When P bound to the Si vacancy in trinickel silicide (Ni3Si) (Pm-3m, no. 221) (nearest neighbors of P: 12 Ni) is calculated with r²SCAN, the shortest P-Ni interatomic distance is 2.44 Å and the off-center displacement of P from the vacancy at the nearest ideal Si site is 0.00 Å.